{"formula": "CsRbAuP", "sg": "Ama2", "xc": "r2SCAN meta-GGA", "remark": "doubtful", "electron band mass [m0]": 0.48}